Simulation summary

r²SCAN+rVV10 run on Zr2SbSe2 (R-3m) finished: reflectance (450 nm) = 36 %, reflectance (550 nm) = 38 %, reflectance (633 nm) = 37 %, reflectance (650 nm) = 36 %
DFT (r2SCAN) run on TiHf5 (P-62m) finished: reflectance (450 nm) = 55 %, reflectance (550 nm) = 58 %, reflectance (633 nm) = 56 %, reflectance (650 nm) = 55 %
r²SCAN shifted to the HSE06 gap with spin–orbit coupling run on cubic BiRb3 finished: refractive index at long wavelengths = 2.94, electronic permittivity = 8.63, refractive index at 589 nm = 3.28, onset of direct absorption at 1 per μm = 0.49 eV, theoretical onset above band gap = 0.23 eV, onset of direct absorption at 10 per μm = 1.66 eV
r²SCAN+U run on WV2CsO8 (P-3m1) finished: electrons per atom (filled shells, Cs 5p) = 6.0, band centre from the Fermi level (filled shells, Cs 5p) = -8.15 eV, electrons per atom (filled shells, V 3d) = 3.0, band centre from the Fermi level (filled shells, V 3d) = -5.33 eV, electrons per atom (filled shells, W 5d) = 3.1, band centre from the Fermi level (filled shells, W 5d) = -6.32 eV
r²SCAN+rVV10 run on CuY6Te5 (C2/m) finished: bulk modulus = 59 GPa
r²SCAN+rVV10 run on Ag3TeI (R3) finished: nearest neighbours (Ag–Te) = 2.78 Å, nearest neighbours (Ag–I) = 2.96 Å
DFT (r2SCAN) run on Sr3Sn2Si2 (Immm) finished: resistivity times mean free path along worst axis = 40.3 ×10⁻¹⁶ Ω m²
DFT (r2SCAN) run on SnCu2La5 (I4/mcm), 119Sn Mössbauer spectrum finished: isomer shift against CaSnO3 or SnO2 (Sn) = 1.82 mm/s, quadrupole splitting (Sn) = 0.60 mm/s, field gradient Vzz (Sn) = -7.19 ×10²¹ V/m², field gradient's asymmetry (Sn) = 0.00
r²SCAN with spin–orbit coupling run on PbAgBrCl2 (P2_1/m) finished: valence spin splitting = 0.00 meV, valence spin splitting coefficient α = 0.00 eV Å, conduction spin splitting = 0.00 meV, conduction spin splitting coefficient α = 0.00 eV Å
hybrid DFT (HSE06) run on NaH4I (Immm) finished: theoretical least direct gap = 5.77 eV, theoretical band gap with spin-orbit coupling = 5.41 eV, theoretical least direct gap with spin-orbit coupling = 5.50 eV
hybrid DFT (HSE06) run on Zn2AcPN4 (I-42m) finished: theoretical band gap = 2.69 eV
r²SCAN+U run on Nb2Cu3O8 (P-1) finished: formation energy = -1.92 eV per atom
DFT (r2SCAN) run on La7Bi (Fm-3m) finished: permittivity at 633 nm (ε1) = -13, permittivity at 633 nm (ε2) = 18
r²SCAN+U run on CaMn3(CO3)4 (R32) finished: gap slope with pressure = -33.4 meV/GPa, theoretical gap slope with log volume = 3.32 eV, theoretical least direct gap slope with log volume = 3.90 eV, log moment slope with log volume = 0.04, hydrostatic bulk modulus = 99.5 GPa
r²SCAN+rVV10 run on C18H16N2S2 (P2_1/c) finished: energy above hull = 191 meV/atom, cohesive energy = 5.04 eV/atom, density = 1.48 g/cm³
DFT (r2SCAN) run on Ta3Si (P42/n) finished: states at the Fermi level per eV per atom of its element (Ta 5d) = 0.57, states at the Fermi level per eV per atom of its element (Si 3p) = 0.073